Compound & Space group & System & Method & Largest Al–ligand distance in the first coordination shell [angstrom] & Mean lateral strain ε$_{lat}$ [%] \\
\hline
InGaAl2O6 & Cm & +1.5% uniaxial strain along [001] & DFT (LDA) & 2.110 & -0.834 \\
RhAl$_{5}$ & Amm2 & -1.5% axial strain in the [010] direction & DFT-PBEsol & 2.918 & 0.401 \\